Simulation summary

TiCo6Ge6 (space group P6/mmm); r²SCAN; formation energy: -0.14 eV/atom
Li<sub>2</sub>Mg<sub>3</sub>ZrO<sub>6</sub> (space group C2/m), neutral vacancy on the O sublattice, in the oxygen-rich limit; HSE; formation energy: 6.88 eV
dilithium acetylide (space group Immm); r²SCAN; net magnetic moment: 0.00 μB/atom
KZr<sub>2</sub>N<sub>2</sub>Se<sub>2</sub> (space group R-3m); r²SCAN; volume: 19.0 Å³/atom
SnB<sub>3</sub>O<sub>6</sub> (space group Pa-3); r²SCAN; computed band gap: 4.09 eV
AsTe<sub>5</sub>(110) slab (space group Cmmm); r2SCAN+rVV10; surface energy: 0.31 J/m2
MgInAlSnSb<sub>4</sub> (space group P222); r2SCAN+rVV10; formation energy: -0.19 eV/atom
neodymium orthotantalate (space group I4<sub>1</sub>/a); r²SCAN; formation energy: -3.49 eV/atom